Simulation summary

Crystal	Space group	Theory	Remark	Energy of mixing from Ni and Pt in the Fm-3m structure [meV/atom]
L12 NiPt3	Pm-3m	LAK	not the ground state; doubtful: it includes the strain energy of another functional's geometry	-122.7
CuAu-type NiPt	-	r2SCAN meta-GGA	doubtful: it includes the strain energy of another functional's geometry	-135.5